DFT results

ordered In0.5Ga0.5Te [R3m, #160] was studied in derived from a calculation of effective masses (r²SCAN on HSE06+D3's structure, without spin-orbit coupling), where its electron–hole directional contrast (r2SCAN) equals 17.8.

ordered TeI0.5Br0.5 [C2/m, #12] was studied in derived from a calculation of effective masses (r²SCAN on HSE06+D3's structure, without spin-orbit coupling), where its electron–hole directional contrast (r2SCAN) equals 14.4.